Calculated properties

compound & space group & system & method & remark & Fermi level above E$_V$ at which the stable charge state changes between +1 and 0, for a hydrostatic volume change of -1.5% [eV] & Fermi level above E$_V$ at which the stable charge state changes between +1 and 0, for a hydrostatic volume change of +1.5% [eV] & thermodynamic transition level ε(+1/0) relative to the valence band maximum under -2% biaxial strain in the (001) plane [eV] & thermodynamic transition level ε(+1/0) relative to the valence band maximum under +2% biaxial strain in the (001) plane [eV] & (+1/0) charge transition level above the VBM at -1% strain under uniaxial stress along [100], most favorable defect orientation [eV] & (+1/0) charge transition level above the VBM at +1% strain under uniaxial stress along [100], most favorable defect orientation [eV] \\
\hline
wurtzite GaN & P63mc & Re on Ga's site, in its lowest form at each charge & HSE06 & not checked against measurements & 2.859 & 2.856 & 2.810 & 2.771 & 2.818 & 2.838 \\